ZrCo3B2 [P6/mmm] (+2% strain applied along the [11-20] axis) was studied in PBEsol, where its density of states within about 0.2 eV of the Fermi level equals 0.539 states/eV per atom and its uniaxial stress, positive in tension equals 5.990 GPa.
Within GFN1-xTB (tight binding), W7Mo [P-4m2] (-2% strain applied along the [110] axis) is found to have an energy relative to the unstrained cell of 3.279 meV/atom and a uniaxial stress, positive in tension of -2.756 GPa.
SrPbSn2O6 [I-42m] (-2% strain applied along the [001] axis) was studied in SCAN, where its calculated band gap equals 1.90 eV.
Within LDA, PtMoSe2Te2 [P3m1] is found to have a density of states within about 0.2 eV of the Fermi level of 0.467 states/eV per atom.
Sr3MnRhO6 [C2/c] was studied in PBE+U, where its largest spin moment on one atom equals 4.010 μB.
Within SevenNet-l3i5 (machine-learned potential), Zr3Ti3In2C2 [P-4m2] is found to have a shear modulus (Hill average) of 56.75 GPa, a Young's modulus (Hill average) of 149.9 GPa, an elastic constant C11 of 254.7 GPa, an elastic constant C12 of 76.47 GPa, an elastic constant C13 of 80.15 GPa and an elastic constant C33 of 272.1 GPa.
Within PET-OMAD-S+D3(BJ) (machine-learned potential), BiSbSe2Te [R3m] is found to have an elastic constant C44 of 44.81 GPa.
Within MACE-MPA-0 (machine-learned potential), KYS2 [R-3m] (+3% uniaxial strain along [1-100]) is found to have an energy relative to the unstrained cell of 5.372 meV/atom and a uniaxial stress, positive in tension of 2.194 GPa.
PtCoSi [F-43m] was studied in PBE, where its energy of formation equals -0.54 eV per atom.
CaPbZrTiO6 [Pmm2] was studied in PBE (remark: doubtful: it includes the strain energy of another functional's geometry), where its energy of formation equals -2.76 eV per atom.
Within PBE, ScInGa2O6 [R3] (+1.6% (0001) biaxial strain) (remark: without LO-TO splitting) is found to have a top optical phonon of 598 cm⁻¹.
Within PW91, L12 AuCu3 [Pm-3m] is found to have a lowest optical phonon at the zone centre (negative if imaginary) of 128.4 cm⁻¹.
Within HSE06@PBE, AgH4SbO4 [P2/m] is found to have a calculated band gap of 1.98 eV.
GeS [R3m] was studied in LDA, where its shear modulus (Hill average) equals 42.14 GPa, its Young's modulus (Hill average) equals 101.8 GPa, its elastic constant C11 equals 135.9 GPa, its elastic constant C12 equals 30.66 GPa, its elastic constant C13 equals 37.04 GPa and its elastic constant C33 equals 67.32 GPa.
Si5C4Ge [I-4] (+1% biaxial strain in the (001) plane, other dimensions held) was studied in HSE06@PBE, where its calculated band gap equals 1.64 eV.
Within PBE+D3(BJ), Mg2SnGeO6 [R3] (-2% (11-20) biaxial strain) (remark: doubtful) is found to have a hole mass (harmonic mean over directions) of 2.023 m_e.
Within r2SCAN, GeS2O6 [P21/c] is found to have an energy of formation of -1.36 eV per atom.
BiScAl2O6 [I-42m] was studied in BLYP, where its hole mass (harmonic mean over directions) equals 1.128 m_e.
Ga3Al2As4Sb [R3m] was studied in PET-MAD-S 1.6 (machine-learned potential), where its shear modulus (Hill average) equals 37.13 GPa and its Young's modulus (Hill average) equals 92.66 GPa.
Within PBE, Cs2LiVO4 [Cmc21] (remark: doubtful) is found to have a hole mass (harmonic mean over directions) of 8.947 m_e.
H2CdSiO4 [Pm] was studied in PBEsol, where its mean electron mass equals 0.33 electron masses.
Within PET-OMat-S (machine-learned potential), Ni3Au3Sn2 [Amm2] (remark: doubtful: it relaxed to a cell whose proportions differ from the given one's by over 8%) is found to have an energy of formation of 0.00 eV per atom.
fluorite-type CoSi2 [Fm-3m] (+2% (001) biaxial strain, out-of-plane dimension fixed) was studied in LDA, where its mean distance to the nearest neighbour equals 2.319 Å, its shortest distance from Co to its first shell of neighbours equals 2.319 Å and its longest distance from Co to its first shell of neighbours equals 2.319 Å.
Ta2NbVO10 [Pm] (-0.8% (001) biaxial strain) was studied in r2SCAN, where its volume equals 13.3 Å³ per atom.
Within PBE+D4, Al4Te2SeS [P3m1] (remark: doubtful: it includes the strain energy of another functional's geometry) is found to have an energy of formation of -0.49 eV per atom.
KLaTi2O6 [Amm2] (-2% (001) biaxial strain) was studied in PBEsol+U, where its calculated smallest direct gap equals 2.334 eV.
Within PBE, NbTaV2O8 [Pm] (+1.5% (001) biaxial strain, out-of-plane dimension fixed) is found to have a net moment of 0.33 μB per atom.
zinc-blende InP [F-43m] (-1.5% strain applied along the [110] axis) was studied in PBE, where its lowest optical phonon at the zone centre (negative if imaginary) equals 290.9 cm⁻¹.
Na2O [Pn-3m] (with the lattice vectors of Ag2O) was studied in RPBE (remark: without LO-TO splitting), where its top optical phonon equals 501 cm⁻¹.
Within r2SCAN, Zr2InC MAX phase (-3% (0001) biaxial strain) is found to have a lattice constant a of 3.263 Å, a lattice constant c of 15.28 Å, a density of 7.289 g/cm³, a mean distance to the nearest neighbour of 2.495 Å, a shortest distance from Zr to its first shell of neighbours of 2.268 Å and a longest distance from Zr to its first shell of neighbours of 2.268 Å. When unstrained Zr2InC (MAX phase, P63/mmc) is measured, a = 3.34, c = 14.91 Å. When unstrained Zr2InC (P63/mmc) is measured, the density is 7.1 g/cm³ (theoretical density from lattice parameters).
rhombohedral perovskite GaLaO3 (+1.2% (0001) biaxial strain) was studied in PBE, where its strain normal to the (0001) plane equals -0.750 %.
Within PBE, Li3As [P6/mmm] is found to have a calculated band gap of 0.96 eV.